DFT results

| formula | space group | case | functional | remark | result |
|---|---|---|---|---|---|
| the aqueous conversion of [Mn(OH)2(H2O)3] (distorted trigonal bipyramidal, sextet) to [Mn(OH)2(H2O)] (trigonal planar, sextet) | - | balanced by liquid water | PBE0-D3(BJ)/SMD//B3LYP-D4 with no outer waters | not checked against measurements | standard Gibbs energy change at 25 °C 15.0 kJ/mol |
| low-density amorphous structure of InGaZnO4 at 5.53 grams per cubic centimetre | - | O atom (bonded to 2 In and 1 Zn; 3.03 Å from the defect) at interstitial H (charge -1; as a hydroxyl; nearest metals Ga at 2.4 Å, Zn at 2.5 Å, In at 3.1 Å, Ga at 3.4 Å and Zn at 3.6 Å) | r2SCAN | such values missed their lab check; a learned potential made the glass; metals trap two of the electrons, and in HSE06 such forms are almost never as stable as charge +1; includes a lasting rearrangement of the glass | quadrupole coupling C_Q of ¹⁷O 4.04 MHz; field-gradient asymmetry η 0.88 |
| beta-Si3N4 | - | P_Si–P_Si center, most stable configuration of each charge state | DD-r2SCAN | not checked against measurements | lowest principal value of the elastic dipole (positive if it expands the crystal) (charge -2, Fermi level at the valence band top) 2.2 eV; middle principal value of the elastic dipole (positive if it expands the crystal) (charge -2, Fermi level at the valence band top) 6.8 eV; highest principal value of the elastic dipole (positive if it expands the crystal) (charge -2, Fermi level at the valence band top) 10.5 eV |
| wurtzite GaN | P63mc, #186 | V_Ga–Mn_Ga center, net magnetization 1 μB (q = +2), 2 μB (q = +1) | r2SCAN | the spin is unsure; may be a broken-symmetry spin state; such values missed their lab check | emission width at 0 K (electron capture at charge +2) 0.32 eV |
| amorphous InGaZnO_x (In/Ga/Zn molar ratio 10/1/1) | - | O atom (bonded to 3 In and 1 Zn; 2.47 Å from the defect) at an O vacancy holding one H (charge -1; as H on metal; the missing O was bonded to 3 In and 1 Zn; nearest metals In at 1.7 Å, In at 2.0 Å, In at 2.3 Å, In at 3.5 Å and In at 3.9 Å) | HSE06 on r2SCAN geometries | such values missed their lab check; a learned potential made the glass; it may ionize in a larger cell; metals trap two of the electrons, and in HSE06 such forms are almost never as stable as charge +1 | quadrupole coupling C_Q of ¹⁷O 3.16 MHz |
| SiF2 adsorbate on the clean (110) surface of tungsten | - | molecularly adsorbed at 0.88 per nm² | r2SCAN+rVV10 | this method missed its lab check | adsorption energy (negative if bound) -3.04 eV |
| free-standing rutile (P42/mnm) TiO2(001) slab with 10 cation layers | - | 2×2 cell, with 2 × (O replaced by 2 F) on each face per 84 Å² cell | r2SCAN+rVV10 | not checked against measurements | mean bond length in cation layer 1 (counted from the surface, mean of both faces) 1.829 Å; mean bond length in cation layer 2 (counted from the surface, mean of both faces) 1.915 Å; mean bond length in cation layer 3 (counted from the surface, mean of both faces) 1.936 Å; mean bond length in cation layer 4 (counted from the surface, mean of both faces) 1.941 Å; mean bond length in cation layer 5 (counted from the surface, mean of both faces) 1.943 Å |
| protonolysis reaction SiHCl3(g) + HCl(g) → SiCl4(g) + H2(g) | - | - | ωB97X-D3(BJ) | - | Si-Cl distance (new bond in the first product) 2.02 Å; Si-Cl Mayer bond order (new bond in the first product) 1.25; Hirshfeld charge on the Si in the first product 0.34 e; H-H distance (new bond in the second product) 0.76 Å; H-H Mayer bond order (new bond in the second product) 1.00 |
| pristine p(2×2)-reconstructed Si(100) with buckled dimers | - | C atom (bonded to H, 2 C and Co; one of 4 alike) of intact adsorbed CoCp(CO)2, at a coverage of 0.85/nm² | r2SCAN on r2SCAN+rVV10 geometries | partly dissociated, with a bond stretched by over 18% | Bader charge of C (ground state) -0.04 e; range of the initial-state C 1s shifts over the like atoms (highest less lowest) 0.22 eV |
| gaseous MoCl4I | - | name: tetrachloroiodomolybdenum | CCSD(T)//ωB97X-D3(BJ) | not checked against measurements; a large triples correction | vertical ionization energy 8.85 eV |
| loss of one O atom from adsorbed CFCCHC(CF2)O to the surface, forming CF2CCHCCF* and O*, on Al-terminated CuAl2(001) (θ phase) | - | - | r2SCAN+rVV10//rev-vdW-DF2 | not checked against measurements | reaction energy (each species adsorbed separately) -1.19 eV |
| monoclinic HfO2 | P21/c, #14 | V_O–Si_Hf center, charge +1, spin 1/2, on the O site with 3 Hf at a mean 2.08 Å, about C1 symmetry, nucleus: O with 4 Hf at 2.16 to 2.29 Å, 5.89 Å from the atom with the most spin | r2SCAN on HSE06 geometries | this charge is never the stable one | quadrupole coupling eQVzz/h of ¹⁷O -1.23 MHz; net spin on the atom (in its Voronoi cell) 0.014 electrons |
| bare C54-phase TiSi2(001) | - | reaction MoO2Cl2 → MoOCl2* + O* at a full inhibitor layer of pyridine (bound by pyridine → C5H4N* + H*; 3.8 per nm²), cell footprint 1.57 nm² | rev-vdW-DF2//r2SCAN+rVV10 | not checked against measurements; the slab has a lower form | reaction energy (from the separated reactants to the adsorbed products) -1.88 eV |
| Ru(0001), with a full layer of H in fcc hollows | - | N atom (in C8H25MoN4; bonded to 2 C and Mo; N-C 1.45 Å, N-Mo 2.02 Å) of reacted Mo(NMe2)4 (turned into C8H25MoN4 (with H from the slab, on Ru)), coverage 0.99 per nm² | r2SCAN ΔSCF on r2SCAN+rVV10 geometries | its lab check passed, but had no case like this; other products may be lower | core-level N 1s binding energy (from the Fermi level, calibrated to one measured line) 397.60 eV |
| VAl3 | I4/mmm, #139 | Al_i, Al-Al dumbbell on the Al site, approximately along ⟨001⟩, D0_22 structure | PBEsol + dilute-defect thermodynamics with r2SCAN vibrations | not checked against measurements | log10 of the equilibrium concentration per lattice site at 400 °C (stoichiometric crystal) -34.4; log10 of the equilibrium concentration per lattice site at 400 °C (0.2 at.% excess Al) -32.3; log10 of the equilibrium concentration per lattice site at 400 °C (0.2 at.% excess V) -36.0 |
| gaseous Sb(SH)2 | - | name: bis(sulfanyl)antimony | ωB97M-V without VV10//ωB97X-D3(BJ) | - | dipole moment 2.16 D |
| gaseous CrF | - | name: chromium monofluoride | ωB97M-V without VV10//ωB97X-D3(BJ) | not checked against measurements | mean static electronic polarizability 7.51 Å³ |
| amorphous InGaZnO_x (In/Ga/Zn molar ratio 2/3/1) | - | Ga atom (neighbours O at 1.81, 1.81, 1.86 and 1.88 Å; nearest metal Zn at 3.15 Å; 4.67 Å from the defect) at an O vacancy (charge +1; the missing O was bonded to 2 Ga and 1 Zn; nearest metals Ga at 1.8 Å, Ga at 1.8 Å, Zn at 2.7 Å, Ga at 3.5 Å and Zn at 3.5 Å) | LAK on r2SCAN geometries | a learned potential made the glass; this form is never the stable one in HSE06 | net s spin on the atom (in its PAW sphere) 0.002 electrons; net p spin on the atom (in its PAW sphere) 0.003 electrons; net d spin on the atom (in its PAW sphere) 0.001 electrons |
| polar orthorhombic (Pca21) Hf0.5Zr0.5O2 with Sr on 3.12% of the cation sites and compensating vacancies on 1.56% of the O sites | - | stress-free, one quasi-random Zr16Hf15SrO63 cell, uniform polarization reversal with the polar and spacer layers swapping roles | r2SCAN+rVV10 | this method missed its lab check; real films switch at far lower fields | intrinsic coercive field from the path's steepest slope (forward) 11.0 MV/cm; intrinsic coercive field from the path's steepest slope (backward) 10.3 MV/cm |
| Al2O3 | - | O knock-on, corundum, CN = 4 (Al), 190 atoms, 0 K, one run with E_PKA = 24.8 eV, direction [-0.77 -0.23 1 0.05], 53° off a PKA-to-ligand vector, impact parameter b = 0.6 Å to O 2.5 Å ahead | r2SCAN molecular dynamics | - | distance of the struck atom from its site (at 2.62 fs) 0.45 Å; distance of the struck atom from its site (at 3.99 fs) 0.67 Å; distance of the struck atom from its site (at 5.44 fs) 0.89 Å; distance of the struck atom from its site (at 8.83 fs) 1.33 Å; distance of the struck atom from its site (at 13.35 fs) 1.75 Å; distance of the struck atom from its site (at 19.2 fs) 2.14 Å |
| Mo | Im-3m | Os on Mo's site at the 1/2⟨111⟩ edge dislocation, Burgers vector 1/2⟨111⟩, line along ⟨112⟩, glide plane (110), one defect per 7.7 Å of line | RPBE on PBEsol geometries | the same calculation in r2SCAN missed its lab check in other metals | binding energy to the dislocation (positive if they attract) 0.74 eV |
| short-circuited RhAl(110)/wurtzite GaN(0001)/RhAl(110) capacitor | - | 8 cation layers thick, CsCl-type RhAl strained to match the film, abrupt interfaces, single domain | PBEsol on r2SCAN+rVV10 geometries | not checked against measurements; the electrode is strained by up to 7.4% | out-of-plane electric field in the film (negative if it opposes the polarization) 3.7 MV/cm |
| wurtzite AlN co-doped with Ga (4.17% of cation sites) and Lu (4.17% of cation sites) | - | zero stress, one Al44Ga2Lu2N48 special quasirandom structure (SQS) | r2SCAN+rVV10 | - | mean Bader charge of Al 2.50 e; mean Bader charge of Ga 1.65 e; mean Bader charge of Lu 1.93 e; mean Bader charge of N -2.44 e |
| In2O3 with an amorphous structure | - | In atom (bonded to 5 O and 1 H; to 6 O without the defect; 1.92 Å from the defect) at an O vacancy holding one H (charge -1; as H on metal; the missing O was bonded to 3 In; nearest metals In at 1.8 Å, In at 1.9 Å, In at 2.2 Å, In at 3.5 Å and In at 3.5 Å) | r2SCAN | such values missed their lab check, which had only other elements; a learned potential made the glass; it may ionize in a larger cell; metals trap two of the electrons, and in HSE06 such forms are almost never as stable as charge +1 | quadrupole coupling C_Q of ¹¹⁵In -146 MHz; field-gradient asymmetry η 0.86 |
| alpha-AlF3 (01-12) slab with one surplus AlF3 formula unit on the surface | - | ligand transfer F* + SiCl4 → Cl* + SiFCl3, which hands Cl to the added Al atom (originally bonded to 5 F; already with 2 Cl in place of as many F), simulation cell with a 1.92 nm² cross-section parallel to the surface | r2SCAN+rVV10 | other bonds change too; the product has a lower form | zero-point correction to the reaction energy (from the separated reactants to the separated products) -0.01 eV |
| trigonal YOF | - | N_F, μ_i = μ_i(pure element) for every species | HSE06 | not checked against measurements | formation energy with Fermi level at valence band top (charge -1) 11.28 eV; formation energy with Fermi level at valence band top (charge -2) 14.49 eV |
| electron-impact fragmentation of NbCl3 gas into the cation NbCl2⁺ and the atomic anion Cl⁻ | - | - | PBE0-D3(BJ)//ωB97X-D3(BJ) | not checked against measurements | thermochemical threshold energy at 0 K 8.82 eV |
| gas-phase dissociative electron attachment e⁻ + Mo(tBu)F5 → Mo(tBu)F4 + F⁻ | - | - | PBE0-D3(BJ)//ωB97X-D3(BJ) | not checked against measurements | thermochemical threshold energy at 0 K 0.01 eV |
| diamond-cubic Ge | Fd-3m | Se on Ge's site, charge +1, 1 unpaired electron, no free-carrier scattering, 1e20 defects/cm³ | PBEsol (partly with r2SCAN force constants) + T-matrix and Boltzmann transport | the same calculation in r2SCAN missed its lab check on dopants that give free carriers; leaves out scattering by the defect's spin or reorientation; from a small supercell, whose images affect the defect strongly; the host's gap nearly or wholly closes in this functional; sensitive to a small gap between the defect's levels | mean phonon-defect scattering rate from the force-constant change alone (0.5 THz) 0.075 ns⁻¹; mean phonon-defect scattering rate from the force-constant change alone (1 THz) 1.5 ns⁻¹; mean phonon-defect scattering rate from the force-constant change alone (1.5 THz) 15 ns⁻¹; mean phonon-defect scattering rate from the force-constant change alone (2 THz) 42 ns⁻¹; mean phonon-defect scattering rate from the force-constant change alone (3 THz) 24 ns⁻¹; mean phonon-defect scattering rate from the force-constant change alone (4 THz) 22 ns⁻¹ |
| ligand loss from Ta(N(CH3)2)3* to give Ta(N(CH3)2)2* and N(CH3)2* on silicon-terminated TaSi2(10-12) | - | - | optB88-vdW//rev-vdW-DF2 | this method puts whole depositions too far uphill | reaction energy (each species adsorbed separately) -0.32 eV |
| regular O site near the interface between amorphous In3GaZn2O8 and amorphous HfO2 on top of it | - | 3.4 Å into the amorphous HfO2 from interface 1, total charge +1, reaction: among the atoms of O-H, a step that breaks O-H and forms Zn-O and O-H | HSE06 | one path at one site in one model; a more direct path may be much lower; not checked against measurements | forward barrier 1.42 eV; reverse barrier 1.43 eV |
| bimolecular gas-phase exchange HfF4 + BH3 → HfHF3 + BH2F | - | - | r2SCAN-D4//ωB97X-D3(BJ) | not checked against measurements | reaction enthalpy at 298 K 69.7 kJ/mol |